Computed values

Task: estimate the RPBE//rev-vdW-DF2 result for cyclo[C(CH₂CH₃)CH₂CH₂CHCHCH](ads) on Mo(111) (remark: the same calculation in rev-vdW-DF2 missed its lab check).
Answer: adsorption energy (negative if bound) -0.74 eV and formation energy (against CH4(g) and H2(g)) 7.95 eV

Q: What does optB88-vdW//r2SCAN+rVV10 give for the reaction [C4H10O3P]* + Mo(cht)(CO)3 → [C4H10O3P]Mo(cht)(CO)2* + CO (Mo(cht)(CO)3 = tricarbonyl(cycloheptatriene)molybdenum) at a full inhibitor layer of butylphosphonic acid (bound by BuPO3H2 + OH* → PC4H10O3* + H2O; 3.4 per nm²), less one molecule per cell, on a-SiO₂ with an OH site density of 4.1 sites/nm² (1.45 nm² periodic slab model) (remark: not checked against measurements; an unconfirmed saddle; one patch of a glass that a learned potential made; the slab has a lower form)?
A: The transition-state energy (relative to the separated reactants) is 0.31 eV and the activation barrier (from the adsorbed state) is 1.34 eV.